DFT results

Within WC, Fe (space group Fm-3m) is found to have a N(E) within ~0.2 eV of E_F of 1.611 states/eV per atom and an average electron speed at the Fermi level of 3.783 10⁵ m/s.

Se2Te2TiW (space group P-6m2) was studied in LAK, where its theoretical E_gap equals 0.00 eV.

Within r²SCAN, SbTeTh (space group P4/nmm) (under biaxial strain of +1% in the (100) plane) is found to have a mean atomic volume of 30.6 Å^3/atom.

Within PET-OMAD-S (machine-learned potential), AlGa2InSb4 (space group R3m) (under biaxial strain of +2% in the (11-20) plane) is found to have a mean atomic volume of 31.0 Å^3/atom.

Within GGA-PBEsol, Ba3O9Ti2Zr (space group P4/mmm) (under biaxial strain of +3% in the (100) plane) (remark: doubtful) is found to have an orientationally averaged effective hole mass (harmonic average) of 1.275 m₀ and a strain energy E_s of 24.19 meV atom⁻¹.

Within PET-OMat-S (machine-learned potential), CoNi3Si4 (space group Pm) is found to have a mean atomic volume of 12.0 Å^3/atom.

Within HSE, a sheet of Sc2Te3 is found to have a theoretical E_gap of 1.15 eV.

LaAlInN3 (space group P3m1) was studied in GGA-PBEsol (remark: doubtful), where its static ε_r equals 78.4.

Within GGA-PBE, Mg3S8Zn5 (space group Pm) (remark: doubtful: it includes the strain energy of another functional's geometry) is found to have a heat of formation of -1.02 eV/atom.

Within r²SCAN, CGe3 (space group P21/m) is found to have a heat of formation of 0.85 eV/atom.

ClCsO3 (space group R3m) (under biaxial strain of +1.5% in the (11-20) plane) was studied in PBE0@PBE, where its theoretical direct band gap equals 7.857 eV.

Co6HfSi6Zr2 (space group C2/m) was studied in DFT-LDA, where its mean atomic volume equals 12.8 Å^3/atom.